First-principles data

Task: estimate the optB88-vdW//r2SCAN+rVV10 result for the reaction AlEt3 → AlEt2* + Et* (AlEt3 = triethylaluminium) at a full inhibitor layer of aniline (bound by aniline → C6H6N* + ½ H2; 2.7 per nm²) on clean (110) facet of W (slab cell with a surface area of 1.48 nm²) (remark: not checked against measurements).
Answer: reaction energy with the products still adsorbed, referenced to the separated reactants 0.72 eV

Q: What does r2SCAN+rVV10 give for the reaction N-H* + MoCp2H2 → N-MoH2(C5H5)* + CpH (MoCp2H2 = bis(cyclopentadienyl)dihydridomolybdenum) at a full inhibitor layer of acetic acid (bound by AcOH + NH2* → C2H3O2* + NH3; 4.3 per nm²) on amorphous Si3N4 with 4.3 NH2 and 4.3 NH per nm² (1.16 nm² cell) (remark: not checked against measurements; its edge-sharing tetrahedra may be unusually reactive; one patch of a glass that a learned potential made; other bonds change too; the slab has a lower form)?
A: The reaction energy with the products still adsorbed, referenced to the separated reactants is 1.20 eV and the energy of the separated products relative to the separated reactants is 2.28 eV.

Q: What does HSE06-D3(BJ)//r2SCAN+rVV10 give for the reaction Mo(CO)6 → Mo(CO)5* + CO on GaN(0001) with a mixed 3:1 OH:H2O termination, one group on every top Ga atom (slab cell with a surface area of 1.05 nm²) (remark: not checked against measurements; the polar slab has an unscreened field; the slab has a lower form)?
A: The reaction energy with the products still adsorbed, referenced to the separated reactants is 0.25 eV, the energy of the separated products relative to the separated reactants is 0.45 eV and the ΔE_des (gaseous product) is 0.20 eV.

Task: estimate the rev-vdW-DF2//r2SCAN+rVV10 result for the reaction MoCl5 → MoCl4* + Cl* at a full inhibitor layer of methanesulfonic acid (bound by MeSO3H → CH3SO3* + ½ H2; 5.6 per nm²), less one molecule per cell, on bare TiN(100) (1.78 nm² cell) (remark: not checked against measurements).
Answer: reaction energy with the products still adsorbed, referenced to the separated reactants -1.26 eV

Q: What does rev-vdW-DF2//r2SCAN+rVV10 give for the reaction AlHMe2 → AlC2H6* + H* (AlHMe2 = hydridodimethylaluminium) on a-SiO2 with a surface OH coverage of 4.1 per nm² (slab cell with a surface area of 1.45 nm²) (remark: not checked against measurements; one patch of a glass that a learned potential made; the slab has a lower form)?
A: The reaction energy with the products still adsorbed, referenced to the separated reactants is -2.06 eV.

Q: What does rev-vdW-DF2//r2SCAN+rVV10 give for the reaction MoO2Cl2 → MoO2Cl* + Cl* at a full inhibitor layer of bis(dimethylamino)dimethylsilane (bound by SiMe2(NMe2)2 + H* → SiC4H12N* + C2H7N; 1.7 per nm²), less one molecule per cell, on a-HfO2 with a surface OH coverage of 6.7 per nm² (slab cell with a surface area of 1.19 nm²) (remark: not checked against measurements; in the adsorbed product the ligand only bridges to the surface; one patch of a glass that a learned potential made)?
A: The reaction energy with the products still adsorbed, referenced to the separated reactants is -1.21 eV.

Q: What does RPBE//r2SCAN+rVV10 give for the reaction MoO2(acac)2 → C10H13MoO6* + H* (by C-H scission; MoO2(acac)2 = bis(acetylacetonato)dioxomolybdenum) on clean (111) facet of Cu (slab cell with a surface area of 1.48 nm²) (remark: not checked against measurements)?
A: The reaction energy with the products still adsorbed, referenced to the separated reactants is 1.69 eV.

Q: What does rev-vdW-DF2//r2SCAN+rVV10 give for the reaction [C6H5N]H* + Ru(EtCp)2 → [C6H5N]Ru(EtCp)* + EtCpH (Ru(EtCp)2 = bis(ethylcyclopentadienyl)ruthenium) at a full inhibitor layer of aniline (bound by aniline → C6H6N* + ½ H2; 3.3 per nm²) on bare Ru(10-10) (0.92 nm² cell) (remark: not checked against measurements; a spectator ligand has slipped on or left its metal; its electronic state is in doubt; r2SCAN+rVV10's magnetism here may be an artefact)?
A: The reaction energy with the products still adsorbed, referenced to the separated reactants is 2.39 eV.

Task: estimate the ωB97M-V//r2SCAN+rVV10 result for the reaction MoO2Br* + H2 → MoHOBr(OH)* on amorphous MoO3 with a surface OH density of 4.1 per nm², a proxy for native molybdenum oxide, with the product of O-H* + MoO2Br2 → O-MoO2Br* + HBr in place (slab cell with a surface area of 1.46 nm²) (remark: not checked against measurements; one patch of a glass that a learned potential made; the precursor's own reaction is doubtful; the reference surface relaxed to a lower form).
Answer: reaction energy with the products still adsorbed, referenced to the separated reactants 0.12 eV

Q: What does r2SCAN+rVV10 give for the reaction [C6H6N]* + Ru(EtCp)2 → EtCp* + [C6H6N]Ru(EtCp) (Ru(EtCp)2 = bis(ethylcyclopentadienyl)ruthenium) at a full inhibitor layer of aniline (bound by aniline → C6H6N* + ½ H2; 4.3 per nm²), less one molecule per cell, on NiAl (110), bare (slab cell with a surface area of 0.92 nm²) (remark: not checked against measurements)?
A: The energy of the separated products relative to the separated reactants is 2.90 eV.

Task: estimate the r2SCAN+rVV10 result for the reaction Ru(cymene)(chd) → C16H21Ru* + H* (by C-H scission; Ru(cymene)(chd) = (1,3-cyclohexadiene)(p-cymene)ruthenium) on bare Mo(110) (1.12 nm² cell) (remark: not checked against measurements).
Answer: reaction energy with the products still adsorbed, referenced to the separated reactants -3.92 eV

Q: What does optB88-vdW//r2SCAN+rVV10 give for the reaction MoF6 → MoF5* + F* on (0001)-oriented hexagonal La2O3 with a hydroxyl-terminated surface carrying 10.0 OH sites per nm² (slab cell with a surface area of 1.20 nm²) (remark: not checked against measurements; other bonds change too; the slab has a lower form; the surface has many forms, and lower ones may exist)?
A: The reaction energy with the products still adsorbed, referenced to the separated reactants is -3.18 eV.

Task: estimate the optB88-vdW//r2SCAN+rVV10 result for the reaction [C8H17O3P]H* + MoO2Cl2 → [C8H17O3P]MoO2Cl* + HCl at a full inhibitor layer of octylphosphonic acid (bound by OctPO3H2 → OctPO3H2*; 4.5 per nm²), less one molecule per cell, on a-Al2O3 with a surface OH coverage of 7.2 per nm² (slab cell with a surface area of 1.11 nm²) (remark: not checked against measurements; a chelated product may be lower; one patch of a glass that a learned potential made; the reference layer relaxed to a lower form; the slab has a lower form).
Answer: energy of the separated products relative to the separated reactants 0.21 eV

Task: estimate the r2SCAN+rVV10 result for the reaction Ru(acac)2* + H2 → RuH(acac)* + Hacac on AlN(0001), with NH2 on three in four of the top Al atoms and NH3 on the rest, carrying the product of N-H* + Ru(acac)3 → N-Ru(acac)2* + Hacac (slab cell with a surface area of 1.00 nm²) (remark: not checked against measurements; the polar slab has an unscreened field; the precursor's own reaction is doubtful).
Answer: energy of the separated products relative to the separated reactants 0.50 eV

Q: What does rev-vdW-DF2//r2SCAN+rVV10 give for the reaction MoO2Br2 → MoOBr2* + O* on bare cubic TaN(100), distorted (1.54 nm² cell) (remark: not checked against measurements; a structure isn't fully relaxed; its electronic state is in doubt; other bonds change too; the ideal slab's distortion is peculiar to this cell; the product is barely a minimum)?
A: The reaction energy with the products still adsorbed, referenced to the separated reactants is -4.68 eV.

Q: What does RPBE//r2SCAN+rVV10 give for the reaction Ru(EtCp)2 → C14H17Ru* + H* (by C-H scission; Ru(EtCp)2 = bis(ethylcyclopentadienyl)ruthenium) on bare Ta(110) (1.23 nm² cell) (remark: not checked against measurements)?
A: The reaction energy with the products still adsorbed, referenced to the separated reactants is -1.58 eV.

Task: estimate the optB88-vdW//r2SCAN+rVV10 result for the reaction RuH(chd)(CO)2* + H2 → RuH(chd)(CO)(H2)* + CO on Si(100)-(2×1), with one H on each dimer atom, carrying the product of Ru(chd)(CO)3 → Ru(chd)(CO)2* + CO (1.18 nm² cell) (remark: not checked against measurements; other bonds change too).
Answer: reaction energy with the products still adsorbed, referenced to the separated reactants 1.28 eV, energy of the separated products relative to the separated reactants 1.49 eV and ΔE_des (gaseous product) 0.20 eV

Task: estimate the RPBE//r2SCAN+rVV10 result for the reaction Si(nPr)(OMe)3 → C6H15O3Si* + H* (by C-H scission; Si(nPr)(OMe)3 = trimethoxy(propyl)silane) on clean (0001) facet of Co (slab cell with a surface area of 1.47 nm²) (remark: not checked against measurements).
Answer: reaction energy before product desorption, relative to the separated reactants, with the surface annealed 1.17 eV